First-principles data

With r²SCAN+rVV10, we obtain for CoCp2 adsorbed on bare cubic TaN(100), distorted (molecularly adsorbed at 0.65 per nm²) (remark: the program warned about an electronic state; partly dissociated, with a bond stretched by over 18%; the thin slab distorts; the surface is metastable, as it has a lower form) a shortest bond from adsorbate C to surface Ta of 2.36 Å, a shortest bond from adsorbate Co to surface Ta of 2.46 Å, a shortest bond from adsorbate Co to surface N of 1.98 Å, a maximum adsorption-induced Co–C bond length change of 1.842 Å, a largest change in C–C bond distance upon adsorption of 0.084 Å and a maximum adsorption-induced C–H bond length change of 0.015 Å.